According to transition-state theory on rev-vdW-DF2//r2SCAN+rVV10, the reaction [C8H17S]* + HfCp(NMe2)3 → NMe2* + [C8H17S]Hf(C5H5)(NMe2)2 (HfCp(NMe2)3 = (cyclopentadienyl)tris(dimethylamido)hafnium) at a full inhibitor layer of 1-octanethiol (bound by OctSH → C8H17S* + ½ H2; 6.1 per nm²) on clean (110) facet of W (in-plane cell area 1.48 nm², pressure of the gas 10 Pa) (remark: not checked against measurements; an inhibitor lifts off the surface, over an unknown barrier; from a constrained structure, not a true saddle; with estimated vibrations) has a Arrhenius activation energy of the reaction from the adsorbed state (250 °C) of 10.59 eV, a log10 of the rate constant of the reaction from the adsorbed state in s⁻¹ (250 °C) of -93.8 and a log10 of the reaction probability per collision (250 °C) of -109.8.

According to transition-state theory on ωB97M-V//r2SCAN+rVV10, the reaction Ru(acac)2(CO)2 → Ru(acac)2(CO)* + CO (Ru(acac)2(CO)2 = bis(acetylacetonato)dicarbonylruthenium) on amorphous Si3N4 with 4.3 NH2 and 4.3 NH per 100 Å² of surface (in-plane cell area 2.33 nm², pressure of the gas 10 Pa) (remark: r2SCAN+rVV10 missed its lab check on sticking probabilities; its edge-sharing tetrahedra may be unusually reactive; one patch of a glass that a learned potential made; the saddle may be that of another motion; the slab has a lower form; with estimated vibrations) has a log10 of the net rate per site in s⁻¹, ignoring competing reactions (150 °C) of -10.2, a log10 of the net rate per site in s⁻¹, ignoring competing reactions (250 °C) of -9.1, a log10 of the net rate per site in s⁻¹, ignoring competing reactions (350 °C) of -8.4 and a log10 of the net rate per site in s⁻¹, ignoring competing reactions (450 °C) of -7.9.

According to HSE06-D3(BJ)//r2SCAN+rVV10, the reaction AlHMe2 → AlC2H6* + H* (AlHMe2 = hydridodimethylaluminium) at a full inhibitor layer of (dimethylamino)trimethylsilane (bound by SiMe3(NMe2) + H* → SiC3H9* + C2H7N; 2.8 per nm²) on amorphous SiO2 with 4.1×10¹⁴ OH/cm² (supercell area of 1.45 nm²) (remark: not checked against measurements; one patch of a glass that a learned potential made; the slab has a lower form) has a transition-state energy (relative to the separated reactants) of -0.08 eV, an activation barrier (from the adsorbed state) of 0.62 eV, a shift of the transition-state energy by the inhibitor (inhibited less uninhibited surface, each at its best site) of 0.11 eV and a reaction energy (from the separated reactants to the adsorbed products) of -2.17 eV.

According to ωB97M-V//r2SCAN+rVV10, the reaction C4H9S* + H* → BuSH at a full inhibitor layer of butanethiol (bound by BuSH + OH* → C4H9S* + H2O; 3.8 per nm²) on hydroxylated monoclinic HfO2(-111), with 2.3 terminal OH and 2.3 bridging OH per nm² (1.31 nm² cell) (remark: r2SCAN+rVV10 missed its lab check on layers' densities and losses; the saddle may be that of another motion) has an activation barrier of 0.92 eV.